bare TiN(100), H2 adsorbed on a full inhibitor layer of hexamethyldisilazane (bound by SiMe3(NHSiMe3) → Si2C6H18N* + ½ H2; 1.7 per nm²), 1.78 nm² cell by transition-state theory on r2SCAN+rVV10 (remark: this method missed its lab check on layers' densities and losses) → log10(ν_des / s⁻¹) for desorption of the intact molecule at 250 °C 11.2, log10(k_des/s⁻¹) for molecular desorption at 150 °C 11.8, log10(k_des/s⁻¹) for molecular desorption at 250 °C 11.7, log10(k_des/s⁻¹) for molecular desorption at 350 °C 11.6, log10(k_des/s⁻¹) for molecular desorption at 450 °C 11.5
gas-phase reaction Si(CH3)3(N(CH3)2) + cyclo[NHSiH2NHSiH2] → Si(CH3)3(cyclo[NSiH2NHSiH2]) + HN(CH3)2, second reactant: a molecular model of a silazane ring of two Si; surface modeled: silicon nitride by ωB97M-V//ωB97X-D3(BJ) (remark: not checked against measurements; a structure keeps a stray imaginary mode) → enthalpy change of the reaction at 298 K -26.9 kJ mol⁻¹, Gibbs free energy of the products relative to the reactants at 100 °C and 1 bar -31.6 kJ mol⁻¹, Gibbs free energy of the products relative to the reactants at 200 °C and 1 bar -32.3 kJ mol⁻¹, Gibbs free energy of the products relative to the reactants at 300 °C and 1 bar -32.8 kJ mol⁻¹, Gibbs free energy of the products relative to the reactants at 400 °C and 1 bar -33.3 kJ mol⁻¹
gaseous Ir(NMe2)⁻, doublet, anion of: (dimethylamido)iridium by r2SCAN-D4//ωB97X-D3(BJ) → relative electronic energy of the quartet state (doublet = 0) 0.21 eV
interstitial C at the (211) twin boundary in θ-CuAl2, most stable site, one solute atom per 0.74 nm² by r2SCAN → r_min(C–Al) measured from the solute 2.07 Å, atoms-in-molecules (AIM) charge of the C solute atom -3.32 e, C solute Voronoi volume 9.7 Å³
silanol-terminated SiO2 (α-cristobalite, (101) face) with 4.9 single ≡Si–OH sites per nm², Hf atom (in C8H23HfN4; bonded to 4 N, and to 2 O of the surface) of the adsorbed product of the step O-Hf(NEtMe)3* + Me2NNH2 → O-Hf(NEtMe)2(NHNMe2)* + HNEtMe (earlier: Hf(NEtMe)4 binds at O-H and loses NEtMe as HNEtMe), coverage 0.61 per nm² by PBEsol ΔSCF on r2SCAN+rVV10 geometries (remark: not checked against measurements; the product may have lower forms; less sure for a transition metal in a compound) → Hf 4f7/2 core-level shift with respect to Hf bound to 4 N in gas-phase TEMAH 0.60 eV
perovskite BaTiO3 with 2 Y for Ba and 1 Ba vacancy in 8 formula units, lowest arrangement found, stress-free, space group P4mm, pseudocubic axes a ≤ b ≤ c, single domain at 0 K and fixed strain by LDA (remark: the same calculation in r2SCAN+rVV10 missed its lab check; functionals give different forms of the perovskite cell; the cell is polar, so this may be a frozen ferroelectric's response) → average static dielectric constant 43.9, static κ along the a axis 56.4, static permittivity in the b direction 56.4, εc(0) 19.0
aqueous Ge–H oxidation of germanium, modeled as a GeH(GeH3)2-H cluster, with H2O2 as the oxidant, 6 further explicit waters, etchant at 1 mol/L, one-step oxidation by ωB97M-V/SMD//B3LYP-D4 (remark: this method missed its lab check) → reactant complex (RC) electronic energy relative to infinitely separated reactants -28.1 kJ mol⁻¹, relative electronic energy of the product complex (separated reactants set to zero) -397.2 kJ mol⁻¹
Ir adatom on the Si-terminated (011) surface of MnP-type IrSi, ideal cut, lowest-energy termination by RPBE (remark: the same calculation in r2SCAN missed its lab check on pure metals' adatoms; the perfect crystal would probably distort at 0 K; a lower path may exist; the crystal distorts easily, so it may depend on the cell) → Em (∥ [100]) 1.60 eV
tolbachite (cupric chloride) by optB88-vdW//rev-vdW-DF2 (remark: not checked against measurements; open d shells are described poorly without a U) → harmonic formation enthalpy at 298 K relative to solid Cu and gaseous Cl2 at 1 bar -0.699 eV atom⁻¹
amorphous gallium zinc oxide with an atomic Ga:Zn ratio of 2:1, Ga atom (bonded to 4 O; 3.31 Å from the defect) at an O vacancy holding one H (charge +1; as H on metal; the missing O was bonded to 2 Ga and 1 Zn; nearest metals Ga at 1.8 Å, Zn at 2.2 Å, Ga at 2.8 Å, Ga at 3.1 Å and Ga at 3.3 Å) by HSE06 on r2SCAN geometries (remark: such values missed their lab check; a learned potential made the glass) → ⁷¹Ga quadrupolar coupling constant C_Q -16.5 MHz
dimerized Si(100)-(2×1) with one terminal Si-F bond per dimer atom, etch step (*Si)SnF3 + HF(g) → *SiH + SnF4(g) (HF breaking the last Sn-Si back bond; once the site has reacted with 2 F2; Sn in place of the reacting Si atom), 1.18 nm² cell by r2SCAN+rVV10 → zero-point energy correction to the barrier relative to the adsorbed reactant -0.15 eV, ΔZPE (separated reactants → TS) -0.08 eV, ΔZPE_ads (before reaction) 0.08 eV
clean Mo(110), Si atom (in C6H16NSi; bonded to 2 H and N, and to 3 Mo of the surface) of reacted SiH3(NiPr2) (split into C6H16NSi (on Mo) and H (on Mo)), coverage 0.89 per nm² by r2SCAN ΔSCF on r2SCAN+rVV10 geometries (remark: not checked against measurements; other products may be lower) → Si 2p3/2 core-level shift (CLS) referenced to Si coordinated by 3 H and N in gas-phase SiH3(NiPr2), aligned to the vacuum level by adding the adsorbate-free surface's work function -1.85 eV, initial-state part of the Si 2p3/2 shift (relative to Si bonded to 3 H and N in gaseous SiH3(NiPr2), after adding the adsorbate-free surface's work function) 1.37 eV, final-state (screening) part of the Si 2p3/2 shift (relative to Si bonded to 3 H and N in gaseous SiH3(NiPr2), after adding the adsorbate-free surface's work function) -3.22 eV
the gas-phase reaction [CaCl2]2 → 2 CaCl2 by r2SCAN-D4//PBE0-D3(BJ) (remark: not checked against measurements) → enthalpy of dissociation at 298 K 220.9 kJ mol⁻¹
ordered inverse spinel zinc orthostannate [P4122], substitutional Hf on the Zn site (Hf(Zn)), on the 4a site with 6 O neighbours at a mean 2.13 Å by HSE06 (remark: a further charge may be stable) → upper limit of the stable charge-state range 2 e, lowest stable charge state 0.00 e
vacuum-separated Hf0.5Zr0.5O2 (001) slab containing 4 cation planes and constructed from the tetragonal structure (space group P42/nmc), indexed on a 3.6 × 3.6 × 5.2 Å cell, Hf and Zr in alternate planes, with 2 H2O taken up on each face per 26 Å² cell by r2SCAN+rVV10 (remark: not checked against measurements; it may have no barrier to the lower form; sensitive to the arrangement of H; only metastable) → cation interlayer relaxation Δd_1,2 vs. bulk (counted from the higher-E_vac surface) -1.7 %, cation interlayer relaxation Δd_2,3 vs. bulk (counted from the higher-E_vac surface) -1.9 %, cation interlayer relaxation Δd_3,4 vs. bulk (counted from the higher-E_vac surface) -1.5 %
bare NiSi(010), in the setting Pnma, whose b is the shortest axis, surface Si atom (bonded to 2 Ni and 2 Si, and to O of the adsorbate; 0.4 Å above the adsorbate-free surface's top heavy atom) beside intact adsorbed NO, coverage 0.89 per nm² by r2SCAN+rVV10 (remark: the thin slab distorts; the surface is metastable, as it has a lower form; at best metastable, as a reacted form is lower) → shortest Si-Ni bond distance 2.25 Å, d_max(Si–Ni) 2.36 Å, minimum Si–Si bond length 2.41 Å, maximum Si–Si bond length 2.58 Å, surface–adsorbate Si–O bond length 1.69 Å